Within HSE06 + SOC, n-type conduction in Sc2S3 (space group C2/c, monoclinic) is found to have a peak relaxation-time-normalized power factor at 300 K of 13 ×10¹⁰ W/(m K² s), a peak relaxation-time-normalized power factor at 600 K of 33 ×10¹⁰ W/(m K² s) and a peak relaxation-time-normalized power factor at 900 K of 53 ×10¹⁰ W/(m K² s).
Within r²SCAN, LiBaBO3 (space group P21/c) is found to have a vibrational frequency with the highest IR intensity of 1224 1/cm, an infrared intensity IIR of the strongest IR-active phonon of 1279 km/mol, a combined IR intensity of all vibrational modes of 4019 km/mol and a largest ωLO among the polar modes of 1354 1/cm.
MgGeF6 (space group R-3, rhombohedral) was studied in r²SCAN (remark: without LO-TO splitting), where its highest Γ-point phonon frequency equals 673 1/cm.
Cu2InAlSe2S2 (space group P1, triclinic) (300 K) was studied in r²SCAN, where its lattice thermal conductivity κL equals 5.0 W m-1 K-1, its lattice contribution to thermal conductivity in the isotopically pure limit equals 5.1 W m-1 K-1, its lattice contribution to the thermal conductivity with 100 nm grains equals 2.1 W m-1 K-1, its thermal diffusivity of the lattice equals 2.8 mm²/s, its isochoric volumetric heat capacity equals 1.78 MJ/(m³ K) and its Cv-weighted anharmonic phonon linewidth as % of frequency equals 2.8.
Electrons in Ca2ZnO3 (space group Cmc21) was studied in r²SCAN + SOC, where its peak relaxation-time-normalized power factor at 300 K equals 2.7 ×10¹⁰ W/(m K² s), its peak relaxation-time-normalized power factor at 600 K equals 7.5 ×10¹⁰ W/(m K² s) and its peak relaxation-time-normalized power factor at 900 K equals 14 ×10¹⁰ W/(m K² s).
N-type conduction in AsTeSe (space group C2/m, monoclinic) was studied in r²SCAN + SOC (remark: The undoped crystal's own electrons and holes change the coefficient by 10 μV/K or more up to 10¹⁸ per cm³ at 300 K, up to 10¹⁹ at 600 K and up to 10²⁰ at 900 K, and the second set's often at heavier doping and lower temperature too. Those values, of which some even have their sign reversed, hang on the gap, and on giving electrons and holes the same relaxation time. r2SCAN usually makes a gap too narrow. HSE06 gives these bands a gap of 0.43 eV), where its S at carrier concentration 1e+18 cm⁻³ and T = 600 K equals 24 μV/K, its S at carrier concentration 1e+19 cm⁻³ and T = 600 K equals -292 μV/K, its S at carrier concentration 1e+20 cm⁻³ and T = 600 K equals -225 μV/K and its S at carrier concentration 1e+21 cm⁻³ and T = 600 K equals -97 μV/K.
Hole carriers in Lu2O2S (space group P-3m1, trigonal) was studied in r²SCAN + SOC, where its peak relaxation-time-normalized power factor at 300 K equals 14 ×10¹⁰ W/(m K² s), its peak relaxation-time-normalized power factor at 600 K equals 31 ×10¹⁰ W/(m K² s) and its peak relaxation-time-normalized power factor at 900 K equals 45 ×10¹⁰ W/(m K² s).
Within r²SCAN+rVV10 and r²SCAN, YBr3 (space group R-3, rhombohedral) is found to have an electron Fröhlich parameter αe of 4.62, a polaron binding energy for electrons of 123 meV, a Fröhlich electron-phonon coupling parameter for holes of 4.17, a stabilisation energy of the hole polaron of 112 meV and an average energy of the polar longitudinal-optic modes of 25 meV.
Within r²SCAN+U, CrNb3(PO4)6 (space group R3, rhombohedral) is found to have a u_rms,∥c(O, 298 K) of 0.114 Å and a root mean square atomic displacement (O, ⊥ c, 298 K) of 0.110 Å.
Within r²SCAN+rVV10, Ba2P2S6 (space group P21/c, monoclinic) (600 K) is found to have a κL along a in a single 100 nm grain of 0.62 W m-1 K-1, a lattice contribution to the thermal conductivity along b within one grain of size 100 nm of 0.48 W m-1 K-1 and an intragranular κ_lat along the c axis (grain size 100 nm) of 0.80 W m-1 K-1.
Within r²SCAN, Ba2WMoO8 (space group I-4, tetragonal) is found to have a NLO coefficient d_powder of 0.07 pm/V, a maximum SHG coefficient d for parallel pump and harmonic polarizations of 0.10 pm/V and a Miller's ratio of 0.006 pm/V.
La6UO12 (space group R-3, rhombohedral) was studied in r²SCAN, where its √⟨u²⟩ per Cartesian component for La at 0 K equals 0.032 Å, its √⟨u²⟩ per Cartesian component for U at 0 K equals 0.025 Å and its √⟨u²⟩ per Cartesian component for O at 0 K equals 0.060 Å.
CdSiN2 (space group Pna21, orthorhombic) was studied in r²SCAN (remark: signs depend on the cell's orientation), where its r13 (electronic contribution) equals -0.06 pm/V, its r42 (electronic contribution) equals 0.63 pm/V, its r33 (electronic contribution) equals -0.81 pm/V, its r51 (electronic contribution) equals -0.05 pm/V and its r23 (electronic contribution) equals 0.62 pm/V.
Ti4GeSi7 (space group P-1) was studied in r²SCAN, where its rms displacement u_rms of Ti along [100] at T = 298 K equals 0.058 Å, its rms vibrational amplitude of Ti in the b direction at 298 K equals 0.059 Å, its u_rms,∥c(Ti, 298 K) equals 0.057 Å, its rms displacement u_rms of Ge along [100] at T = 298 K equals 0.058 Å, its rms vibrational amplitude of Ge in the b direction at 298 K equals 0.074 Å and its u_rms,∥c(Ge, 298 K) equals 0.062 Å.
GeTe2F12 (space group Pnnm, orthorhombic) was studied in r²SCAN+rVV10, where its formation energy relative to the convex hull equals 0.0 meV/atom, its energy of cohesion equals 3.72 eV atom⁻¹, its theoretical density equals 3.98 g/cm³ and its SOC-corrected formation energy equals -2.393 eV atom⁻¹.
Within r²SCAN, SrCu3O4 (space group Cmmm, orthorhombic) is found to have a vibrational Helmholtz energy A_vib at 50 K of 54 meV/atom, a vibrational Helmholtz energy A_vib at 100 K of 52 meV/atom, a vibrational Helmholtz energy A_vib at 200 K of 40 meV/atom, a vibrational Helmholtz energy A_vib at 298 K of 20 meV/atom, a vibrational Helmholtz energy A_vib at 600 K of -82 meV/atom and a vibrational Helmholtz energy A_vib at 1000 K of -272 meV/atom.
Within r²SCAN+U, NiSn(PO4)2 (space group P21/m) (at 600 K) is found to have a lattice thermal conductivity κL of 3.6 W m-1 K-1, a lattice contribution to thermal conductivity in the isotopically pure limit of 3.6 W m-1 K-1, a lattice contribution to the thermal conductivity with 100 nm grains of 2.7 W m-1 K-1, a thermal diffusivity of the lattice of 1.2 mm²/s, an isochoric volumetric heat capacity of 3.09 MJ/(m³ K) and a Cv-weighted anharmonic phonon linewidth as % of frequency of 3.2.
Within r²SCAN, AuGeP (space group C2, monoclinic) is found to have an electron Fröhlich parameter αe of 0.069, a polaron binding energy for electrons of 1.2 meV, an electron-polaron mass m_pol of 0.24 mₑ and an average energy of the polar longitudinal-optic modes of 18 meV.
Ca4InO5 (space group I4/m, tetragonal) was studied in r²SCAN (remark: has imaginary modes; without LO-TO splitting), where its highest Γ-point phonon frequency equals 385 1/cm.
Within PBEsol + SOC, KAu5 (space group P6/mmm) is found to have a plasma energy ħω_p of 5.1 eV, a root-mean-square Fermi velocity of 0.93 ×10⁶ m/s, a logarithmic average phonon frequency ω_log of 7.9 meV, a λ-weighted rms phonon frequency √⟨ω²⟩ of 9.2 meV, an EPC constant λ × second moment of the phonon energy ⟨ω²⟩ of 21 meV² and a phonon energy at which the cumulative electron-phonon coupling λ(ω) reaches half its total of 7.5 meV.
Cu2MoTe4 (space group I-42m, tetragonal) was studied in r²SCAN+rVV10 (remark: without LO-TO splitting), where its highest Γ-point phonon frequency equals 277 1/cm.
C14 SrMg2 (space group P63/mmc) was studied in r²SCAN, where its ρa(300 K) equals 22 μΩ·cm and its resistivity parallel to c at 300 K equals 25 μΩ·cm.
Within r²SCAN, SrIn2As2O7 (space group R32, rhombohedral) is found to have an ordinary refractive index of 1.798 and a nc of 1.700.
SrVO(PO4) (space group C2/c, monoclinic) (600 K) was studied in r²SCAN+U, where its median mean free path of heat-carrying phonons equals 3.3 nm, its median heat-carrier speed equals 3.0 km s⁻¹ and its median lifetime of heat-carrying phonons equals 1.3 ps.
Within r²SCAN + SOC, electrons in tetragonal YNbO4 (space group I41/a) is found to have a peak relaxation-time-normalized power factor at 300 K of 19 ×10¹⁰ W/(m K² s), a peak relaxation-time-normalized power factor at 600 K of 33 ×10¹⁰ W/(m K² s) and a peak relaxation-time-normalized power factor at 900 K of 36 ×10¹⁰ W/(m K² s).
TiSnO3 (space group P21/m) (at 300 K) was studied in r²SCAN+rVV10, where its 3rd-order/2nd-order force ratio in percent for thermal displacements with classical statistics equals 15, its percent 4-phonon contribution to τ⁻¹ of heat-carrying phonons equals 15 and its coherence contribution to lattice thermal conductivity in percent equals 12.
MoSeCl3 (space group C2/c) was studied in r²SCAN+U+rVV10 and HSE06, where its high-frequency dielectric constant equals 4.59, its ionic dielectric constant equals 1.93, its RI equals 2.14, its birefringence δ equals 0.342, its below-bandgap Fresnel reflectance equals 0.132 and its optical polarizability equals 16.1 Å³ per formula unit.
Within HSE06, n-type conduction in half-Heusler TbNiSb is found to have a S at carrier concentration 1e+18 cm⁻³ and T = 300 K of -581 μV/K, a S at carrier concentration 1e+19 cm⁻³ and T = 300 K of -384 μV/K, a S at carrier concentration 1e+20 cm⁻³ and T = 300 K of -191 μV/K and a S at carrier concentration 1e+21 cm⁻³ and T = 300 K of -48 μV/K.
Within r²SCAN, CaSc2Pd3 (space group P4/mmm) is found to have a plasma energy ħω_p of 5.6 eV, a root-mean-square Fermi velocity of 0.64 ×10⁶ m/s, a logarithmic average phonon frequency ω_log of 12 meV, a λ-weighted rms phonon frequency √⟨ω²⟩ of 16 meV, an EPC constant λ × second moment of the phonon energy ⟨ω²⟩ of 67 meV² and a phonon energy at which the cumulative electron-phonon coupling λ(ω) reaches half its total of 11 meV.
Within r²SCAN and r²SCAN+rVV10, Rb2S5 (space group P212121) is found to have a high-frequency dielectric constant of 3.94, an ionic dielectric constant of 2.29, a RI of 1.98, a birefringence δ of 0.139, a below-bandgap Fresnel reflectance of 0.109 and an optical polarizability of 23.0 Å³ per formula unit.
Hole carriers in rock salt KH was studied in r²SCAN + SOC, where its peak relaxation-time-normalized power factor at 300 K equals 54 ×10¹⁰ W/(m K² s), its peak relaxation-time-normalized power factor at 600 K equals 85 ×10¹⁰ W/(m K² s) and its peak relaxation-time-normalized power factor at 900 K equals 92 ×10¹⁰ W/(m K² s).
Electrons in InAlSb2 (space group R3m) was studied in HSE06 + SOC, where its peak relaxation-time-normalized power factor at 300 K equals 9.3 ×10¹⁰ W/(m K² s), its peak relaxation-time-normalized power factor at 600 K equals 39 ×10¹⁰ W/(m K² s) and its peak relaxation-time-normalized power factor at 900 K equals 86 ×10¹⁰ W/(m K² s).